V_O+N near the SiO2-on-Si(001) interface (model 3), 5.6 Å from interface 1 on the amorphous SiO2 side by HISS (remark: one site in one model; the same calculation in HSE06 missed its lab check) → thermodynamic charge-state transition energy (0/-1) from the top of the silicon valence band 0.12 eV
interstitial H near the interface of HfO2/SiO2 on Si(001), 2.0 Å into the amorphous HfO2 from interface 3, the second interface of SiO2 with HfO2, bonded to 1 O at charge +1, bonded to 2 Hf at charge -1 by r²SCAN (remark: one site in one model; its depth differs with its charge; the same calculation in HSE06 missed its lab check) → thermodynamic charge-state transition energy (+1/-1) from the top of the silicon valence band 0.07 eV
single Si vacancy in the near-interface region of HfO2 on (001)-oriented Si, 4.6 Å into the Si from interface 2, the lower (001) face of Si against HfO2, at a site bonded to 4 Si by r²SCAN (remark: one site in one model; a nearby site is lower; a lower state of another sort isn't counted; the defect moves or rebonds away from this site; not converged with the cell's size; the same calculation in HSE06 missed its lab check) → thermodynamic charge-state transition energy (0/-1) from the top of the silicon valence band 0.62 eV
a Si dangling bond (backed by three Si) with N in place of the Si near the interface of Si2N2O on Si(001), 1.0 Å into the Si from interface 2 by HISS (remark: one site in one model; the same calculation in HSE06 missed its lab check) → thermodynamic charge-state transition energy (0/-1) from the top of the silicon valence band 1.28 eV
three-coordinate B bonded to three Si atoms in place of a dangling-bond Si near the Al2O3/Si(001) boundary, 0.9 Å into the silicon from its upper (001) interface with Al2O3 (interface 1) by HISS (remark: one site in one model; one charge is only metastable; the same calculation in HSE06 missed its lab check) → thermodynamic charge-state transition energy (-1/-2) from the top of the silicon valence band 1.90 eV